DFT results

NiAl2(P2S6)S2 in C2/m; r2SCAN+rVV10; mean atomic volume: 20 Å³ per atom
FeVSiO5 in C2/c; r2SCAN+U; incompressibility: 195 GPa
MgSb5 in C2/m; r2SCAN+rVV10; mean atomic volume: 29 Å³ per atom
Li2GeIrO6 in P2/c; HSE06; calculated electronic band gap: 1.6 eV